Simulation summary

Sn$_{3}$Pd$_{4}$Si (Pm) by r²SCAN -> density of states at the Fermi energy including spin-orbit interaction 0.26 per eV per atom
InAu$_{2}$Ag$_{3}$ (C2/c) by r²SCAN -> density of states at the Fermi energy including spin-orbit interaction 0.31 per eV per atom
Ba4InSn (C2/c) by r²SCAN -> density of states at the Fermi energy including spin-orbit interaction 0.43 per eV per atom
Sn$_{9}$La$_{2}$Sr (P4/mmm) by r²SCAN -> density of states at the Fermi energy including spin-orbit interaction 0.57 per eV per atom
Ir$_{2}$MnTa (P4/mmm) by r²SCAN -> density of states at the Fermi energy including spin-orbit interaction 0.53 per eV per atom, cohesive energy E$_{c}$ including the spin-orbit interaction 6.48 eV per atom
Al$_{5}$PtHf (P4/mmm) by r²SCAN -> density of states at the Fermi energy including spin-orbit interaction 0.31 per eV per atom, cohesive energy E$_{c}$ including the spin-orbit interaction 4.75 eV per atom
SnCu$_{8}$Mg$_{3}$ (R3m) by r²SCAN -> density of states at the Fermi energy including spin-orbit interaction 0.38 per eV per atom
ZnPt$_{6}$Ru (P4/mmm) by r²SCAN -> density of states at the Fermi energy including spin-orbit interaction 0.83 per eV per atom, cohesive energy E$_{c}$ including the spin-orbit interaction 4.97 eV per atom